Formula; Method; Remark; Hopping rate per path in the easiest direction at 25 °C [s⁻¹]; Hopping rate per path in the easiest direction at 100 °C [s⁻¹]; Hopping rate per path in the easiest direction at 250 °C [s⁻¹]; Hopping rate per path in the easiest direction at 400 °C [s⁻¹]
H monomer on Pt(100); transition-state theory on r2SCAN+rVV10; this method missed its lab check on barriers; 7.3e+09; 3.8e+10; 2.6e+11; 7.8e+11
a single Co adatom on Cu(100) with Cr in a quarter of its top layer; transition-state theory on r2SCAN+rVV10 with PBEsol's prefactor; "not checked against measurements; the added element's arrangement is assumed"; 9.6; 2100; 930000; 2.8e+07
individual Ti adatom on Ta(110) at +1.5% (tensile) in-plane biaxial strain; transition-state theory on RPBE with r2SCAN+rVV10's prefactor; "not checked against measurements; functionals disagree on its spin"; 3e+07; 2.9e+08; 3.7e+09; 1.5e+10
N adatom on bare RuO2(110); transition-state theory on r2SCAN+rVV10 with rev-vdW-DF2's prefactor; "this method missed its lab check on barriers; the adatom is metastable, as it's lower once it enters or rearranges the surface; the slab's magnetism may be an artefact; the prefactor is assumed, and may be tenfold off"; 8.3e-15; 1.9e-09; 0.0026; 6.5